Calculated properties

| formula | space group | system | theory | remark | surface energy [J/m²] |
|---|---|---|---|---|---|
| HfTe3 | P21/m | (10-3) surface | vdW-DF-cx | perhaps lowered by a distortion | 0.35 |
| Ni₁₅TiSi₂₄(10-10) surface | P3m1 | ISPIN = 1 | r2SCAN | - | 1.43 |
| In4BiTe2 | I41/amd | (310) surface | r2SCAN+rVV10 | - | 0.37 |
| In₃BiTe₂(110) surface | I4/mmm | - | r2SCAN | - | 0.25 |
| bcc Ba(211) surface | - | - | r2SCAN | - | 0.39 |
| Ga₇Mg₁₆TlP₈N₃₂(010) surface | Cm | - | r2SCAN | - | 1.93 |
| TiZr₂O₆(010) surface | Pbcn | - | r2SCAN | - | 1.29 |
| Cr₇Mo(01-12) surface | R-3m | ISPIN = 1 | r2SCAN | - | 3.35 |
| Zr4TaN4 | I4/m | (001) surface | r2SCAN+rVV10 | - | 1.97 |
| La3PdCu3 | Cmcm | (011) surface | r2SCAN | - | 0.98 |
| ZrHf₂As(010) surface | Cmcm | - | r2SCAN | - | 1.92 |
| VZn₂O₄(103) surface | P4₁22 | - | r2SCAN | may be polar | 1.06 |
| SnHgSe(023) surface | Cmme | - | r2SCAN+rVV10 | - | 0.39 |
| Bi₂K₃(010) surface | C2/c | - | r2SCAN+rVV10 | - | 0.30 |
| ZnLaCsTe₃(130) surface | Cmcm | - | r2SCAN | - | 0.23 |
| NiTmGe₃(101) surface | Cmmm | ISPIN = 1 | r2SCAN | - | 1.21 |
| Mg5SeS4 | I4/mmm | (114) surface | r2SCAN+rVV10 | - | 0.76 |
| La₃Si₂O(110) surface | C2/c | - | r2SCAN+rVV10 | - | 0.92 |
| MgCu₂SiSe₂S₂(100) surface | C2 | - | r2SCAN | - | 0.37 |
| Al₃CuSc₃Si₂(21-31) surface | P-62m | - | r2SCAN | - | 1.48 |
| LiInS2 | Pna21 | (011) surface | r2SCAN | - | 0.59 |
| Co₂MgLa₂(210) surface | P4/mbm | - | r2SCAN | - | 0.94 |
| MoV₂Ti(010) surface | Immm | - | r2SCAN+rVV10 | - | 2.63 |
| SnIn₅Sb₃Te(150) surface | C222₁ | - | r2SCAN+rVV10 | - | 0.53 |
| Mo3Se4 | R-3 | (2-1-13) surface | r2SCAN+rVV10 | - | 0.60 |
| HfTeSe(001) surface | P2₁/m | - | r2SCAN+rVV10 | - | 0.15 |
| Y₅Sb₃(10-10) surface | P6₃/mcm | - | r2SCAN | - | 0.89 |
| Bi₈Ga₁₅CoP₈(22-1) surface | C2 | - | r2SCAN+rVV10 | - | 0.73 |
| calcio-olivine (Ca₂SiO₄) | - | (011)-oriented surface | r2SCAN | - | 1.22 |
| TiAlCa₂Si₂O₉F(110) surface | P1 | - | r2SCAN | - | 0.97 |
| Nb3WMo6 | P21/m | (100) surface | r2SCAN | - | 3.21 |
| PdNiSi₂(120) surface | Pmc2₁ | ISPIN = 1 | r2SCAN | - | 1.53 |